Calculated properties

Task: estimate the r²SCAN result for substitutional N on the O site in amorphous In-Zn-O (In:Zn = 2:1) (O site originally coordinated by two Zn at 1.94 and 2.03 Å and two In at 2.19 and 2.20 Å) (remark: a learned potential made the glass; not checked against measurements, and a related check on crystals missed; a single hole may be bound too weakly; one site in one model; in a larger cell the conduction band may take its electrons).
Answer: effective correlation energy U 0.20 eV

Q: What does r2SCAN+rVV10 give for one Ar atom in amorphous Al2O3 (at one cell's bottleneck, centred 2.03 Å from the nearest atom of the undisturbed glass, closest contact Ar to Al 2.37 Å) (remark: not checked against measurements; a learned potential made the glass; bonds of the glass change; the gas only turns or shifts at the saddle)?
A: The permeation activation energy E_P (maximum along the most favorable pathway through the glass, measured from the free gas) is 4.69 eV, the bottleneck energy of the easiest diffusion path through the glass, relative to the most stable site is 2.97 eV and the ZPVE contribution to the permeation energy barrier is 0.03 eV.

Q: What does PBE0-D3(BJ)//ωB97X-D3(BJ) give for the reactant complex of the gas-phase ligand exchange MoF6 + Al(C2H5)3 → Mo(C2H5)F5 + Al(C2H5)2F (singlet) (remark: not checked against measurements)?
A: The enthalpy change from the free reactants at 298 K is -27.7 kJ mol⁻¹.

Task: estimate the r2SCAN+rVV10 result for wurtzite GaN with Ca on 16.7% of the cation sites and Hf on 16.7% of the cation sites ((0001) film at -2% biaxial strain, one quasi-random Ga32Ca8Hf8N48 cell, single domain).
Answer: clamped-ion contribution to the piezoelectric constant e33 -0.89 C/m², e33 − e33^(0), with e33^(0) the clamped-ion term 1.77 C/m² and unrelaxed-ion elastic constant C33 380 GPa

Task: estimate the PBE0-D3(BJ)/SMD//B3LYP-D4 result for the aqueous cleavage of the Si-N bond of Si(NHSiH3)3-NH2 (a cluster model of silicon nitride) by HO2⁻ (keeping its O-O bond) (3 added explicit waters, c(etchant) = 1 mol/L, along the associative path) (remark: this method missed its lab check; the change with temperature is unreliable; ωB97M-V's Si-N barriers are far below those from measured etch rates).
Answer: common logarithm of the transition-state theory (TST) rate per bond per second in 1 molar etchant at 80 °C 2.8

Task: estimate the ωB97X-D3(BJ) result for the reactant complex of the gas-phase oxidative addition Rh(C2H4)Cp + CH4 → RhH(C2H4)(CH3)Cp (spin multiplicity 1).
Answer: entropy minus the summed entropies of the isolated reactants, all at 1 bar and 298 K -125.3 J/(mol K) and overall charge on the first reactant's atoms by Hirshfeld (stockholder) partitioning -0.04 e

Q: What does r2SCAN on HSE06 geometries give for a vacancy of N in h-BN in P63/mmc (at the measured lattice, charge 0, spin 1/2, about Cs symmetry, nucleus: N with 3 B at 1.44 to 1.45 Å, 3.94 Å from the atom with the most spin, mean of 2 alike) (remark: in a test radical the isotropic part was over 25% off the all-electron value)?
A: The a_iso(¹⁴N) is 0.84 MHz and the dipolar hyperfine coupling T of ¹⁴N (A∥ = A_iso + 2T) is 0.28 MHz.

Task: estimate the HISS result for O vacancy near the amorphous HfO2/amorphous InGa3Zn2O8 interface (0.7 Å from interface 1 in a-InGa3Zn2O8, coordinated by 1 Ga, 1 Hf and 1 Zn, E_F at the a-InGa3Zn2O8 VBM, chemical potential referenced to O2 molecules) (remark: one site in one model; not checked against measurements).
Answer: E_form(q = 0) 3.54 eV